{"formula": "ReCrB₂", "sg": "Amm2", "xc": "HSE06", "theoretical Eg [eV]": 0.00}
{"formula": "Al₆N₅P", "sg": "P31m", "case": "(0001) in-plane biaxial strain of -1.2%", "xc": "PET-OMAD-S (machine-learned potential)", "strain-induced change in total energy [meV per atom]": 4.016, "⟨σ∥⟩ (tension positive) [GPa]": -4.678}
{"formula": "CsYTlInI6", "sg": "R3", "xc": "LDA", "remark": "doubtful", "effective mass of electrons [m_e]": 2.63}
{"formula": "Mg₇ZnO₈", "sg": "Cmmm", "xc": "GGA-PBEsol", "minimum optical phonon frequency ω_min at the Γ point (imaginary modes negative) [cm^-1]": 175.9, "directionally averaged lattice thermal conductivity κL at room temperature [W/mK]": 19.97, "lattice thermal conductivity (κxx + κyy + κzz)/3 at room temperature with one isotope per element [W/mK]": 20.81}
{"formula": "BaZnGa2Ge", "sg": "I-4m2", "xc": "HSE06", "theoretical Eg [eV]": 0.00}
{"formula": "wolframite-type InNbO₄", "xc": "HSE06", "theoretical Eg [eV]": 4.81}
{"formula": "Sc₃Zr", "sg": "P4/mmm", "xc": "LDA", "volume per atom [Å3/atom]": 22.1}
{"formula": "Tl₂GeS", "sg": "I4̄2d", "xc": "HSE06", "theoretical Eg [eV]": 0.00}